{"formula": "triclinic RbGaSn2F8", "sg": "No. 2", "xc": "r2SCAN+rVV10", "closest Ga–F contact distance [angstrom]": 1.88, "closest Sn–F contact distance [angstrom]": 2.18, "closest Rb–F contact distance [angstrom]": 2.84}
{"formula": "tetragonal Pt8Ag", "sg": "No. 139", "xc": "r2SCAN meta-GGA", "closest Pt–Ag contact distance [angstrom]": 2.79, "distance between nearest platinum atoms [angstrom]": 2.79}
{"formula": "tetragonal Ti4MnCu3", "sg": "No. 123", "xc": "r2SCAN meta-GGA", "closest Ti–Mn contact distance [angstrom]": 2.56, "closest Ti–Cu contact distance [angstrom]": 2.63}
{"formula": "tetragonal PdBiSb", "sg": "No. 129", "xc": "r2SCAN+rVV10", "closest Pd–Sb contact distance [angstrom]": 2.80, "closest Pd–Bi contact distance [angstrom]": 2.98}
{"formula": "TlAgUTe3", "sg": "Cmcm", "xc": "r2SCAN+rVV10", "closest Ag–Te contact distance [angstrom]": 2.77, "closest U–Te contact distance [angstrom]": 3.08, "closest Tl–Te contact distance [angstrom]": 3.49}
{"formula": "orthorhombic Y2Pd2Cu", "sg": "No. 71", "xc": "r2SCAN meta-GGA", "closest Pd–Cu contact distance [angstrom]": 2.61, "closest Y–Pd contact distance [angstrom]": 2.87}
{"formula": "trigonal TiVBr6", "sg": "No. 162", "xc": "r2SCAN+U+rVV10", "closest Ti–Br contact distance [angstrom]": 2.53, "closest V–Br contact distance [angstrom]": 2.59}
{"formula": "TaCrSi2", "sg": "Pbam", "xc": "r2SCAN meta-GGA", "closest Cr–Si contact distance [angstrom]": 2.34, "distance between nearest silicon atoms [angstrom]": 2.36, "closest Ta–Si contact distance [angstrom]": 2.62}